Zn on the In site in bixbyite In2O3 (charge +1, spin 1, on the In site with 6 O at a mean 2.19 Å, about C2 symmetry, nucleus: In with 6 O at 2.11 to 2.25 Å, 4.36 Å from the atom with the most spin, mean of 2 alike) was studied in PBEsol on HSE06 geometries (remark: a lower, rearranged state exists; the isotropic part lacks core polarization), where its isotropic part of the ¹¹⁵In hyperfine interaction equals -17.5 MHz and its axial component of the ¹¹⁵In hyperfine tensor, (A∥ − a_iso)/2 equals 0.54 MHz.